First-principles data

With r2SCAN meta-GGA, we obtain for a neutral Na-on-Be antisite in NaBeP in P63/mmc (54-atom cell) a net spin moment of the cell of 1 μB and a largest spin moment on one atom of 0.115 μB. Calculations on a neutral vacant palladium site (site 1 of 3) in rhombohedral NiPd₃Se₆ in R3, no. 146 (30-atom host supercell) with GGA-PBEsol yield a density of states within about 0.4 eV of the Fermi level of 0.550 states/eV per atom. With vdW-DF-cx, we obtain for neutral interstitial potassium in monoclinic Br₄Cs₂InK in P2/m, no. 10 (32-atom host supercell) a calculated widest gap near the Fermi level of 2.203 eV and a calculated gap between filled and empty levels of 0.598 eV. Calculations on rhombohedral InO₃Sc in R3̄, no. 148 with r2SCAN meta-GGA yield a calculated band gap of 3.61 eV. With GGA-PBEsol, we obtain for NiAs-type AlAs (remark: doubtful) a density of states within about 0.4 eV of the Fermi level of 0.222 states/eV per atom. Calculations on neutral interstitial fluorine in cubic CdF₆MgRb₂ in Fm3̄m, no. 225 (supercell size: 30 atoms, reference: pure elements) with GGA-PBEsol yield a formation energy of 1.01 eV. With MS-B86bl, we obtain for a (001)-cut slab of Ag₈Cu (roughly 11 Å in thickness, corresponding to a {311} face of the cubic parent) a density of states within about 0.2 eV of the Fermi level of 0.290 states/eV per atom. Calculations on trigonal Al₂Cu₈NiRu in P3m1, no. 156 with HISS yield a density of states within about 0.4 eV of the Fermi level of 0.305 states/eV per atom. Calculations on trigonal BiSb₂₃Te₂₄ in P3m1, no. 156 with HSE06+D3(BJ) (remark: doubtful: the k-points may have missed a band edge, or a crossing of bands) yield a calculated gap between filled and empty levels of 0.053 eV. With BEEF-vdW, we obtain for the (101) surface of PdFeOTe in P4/nmm (3.5 Å film) (remark: doubtful: it includes the strain energy of another functional's geometry) a surface energy of 0.40 J/m². Calculations on trigonal Ga₂LaSi₂ in P3̄m1, no. 164 with r2SCAN+SOC yield a volume of 21.8 Å³ per atom. Calculations on Ru2In3Pb in Fmmm with PET-OMAD-S (machine-learned potential) (remark: doubtful: the cell and its end members may not have kept one structure) yield an energy of mixing from RuIn2 and RuPb2 in the P4/mmm structure of 5.877 meV/atom. With r2SCAN meta-GGA, we obtain for tetragonal AsLaNRu in P4/nmm, no. 129 a volume of 17.3 Å³ per atom. With GGA-PBEsol, we obtain for monoclinic NiPd₂ in C2/m, no. 12 a longitudinal speed of sound in a polycrystal of 4.947 km/s, a transverse speed of sound in a polycrystal of 2.188 km/s and an elastic Debye temperature of 309.9 K. With SG4, we obtain for bismuth on the selenium site (site 1 of 2) in orthorhombic ordered GaSe₀.₅S₀.₅ in Pmn2₁, no. 31 (substituted fraction x = 1/8) (remark: doubtful: it includes the strain energy of another functional's geometry) a substitution energy of 2.15 eV. Calculations on a neutral vacant titanium site in cubic RuTiV₂ in F4̄3m, no. 216 (supercell size: 32 atoms, reference: pure elements) with HSE06 hybrid DFT (remark: doubtful: it includes the strain energy of another functional's geometry) yield a formation energy of 3.04 eV.